Simulation summary

Crystal  Space group  Functional  Result
MnCrF4  P21/c  r²SCAN+U  3d orbital population per Mn atom (occupied states) 5.1; occupied Mn 3d band center relative to the valence band maximum -3.52 eV; 3d orbital population per Cr atom (occupied states) 4.3; occupied Cr 3d band center relative to the valence band maximum -1.55 eV; 2p orbital population per F atom (occupied states) 5.7; occupied F 2p band center relative to the valence band maximum -6.27 eV
RhAuSn2  #164  DFT (r2SCAN)  NN Rh–Sn separation 2.69 angstrom; NN Rh–Au separation 2.76 angstrom
Ta2NbAu2  #139  DFT (r2SCAN)  formation enthalpy -0.18 eV per atom
Tl2SbCl3F2  #2  r²SCAN+rVV10  NN Sb–F separation 1.96 angstrom; NN Sb–Cl separation 2.65 angstrom; NN Tl–F separation 2.95 angstrom
AuAsTe  Ima2  r²SCAN+rVV10  density of states at the Fermi level 0.31 per eV per atom
CaScGa  Pnma  DFT (r2SCAN)  valence-band separation E_v1 − E_v2 0.00 eV
Mg4RuPtGe2  #187  DFT (r2SCAN)  ε″ (interband, 0.5 eV) 9.0; ε″ (interband, 0.75 eV) 12; ε″ (interband, 1 eV) 26; ε″ (interband, 1.25 eV) 28; ε″ (interband, 1.5 eV) 13; ε″ (interband, 2 eV) 15
FrAcPo2  R-3m  r²SCAN + spin-orbit coupling  spin splitting ΔE_VB 0.00 meV; valence-band spin-splitting constant 0.00 eV Å; spin-splitting energy ΔE (CB) 0.00 meV; k-linear conduction-band spin-splitting coefficient 0.00 eV Å
ZrPt2Au  #119  DFT (r2SCAN)  (ρλ)_max (worst transport axis) 18.7 ×10⁻¹⁶ Ω m²
CsRhIrSb2  I-4m2  r²SCAN+rVV10  (ρλ)_max (worst transport axis) 107 ×10⁻¹⁶ Ω m²
BaCaPb  #62  DFT (r2SCAN)  valence-band separation E_v1 − E_v2 0.00 eV
MoSeCl3  #15  r²SCAN+U+rVV10  stiffness matrix element C46 1.0 GPa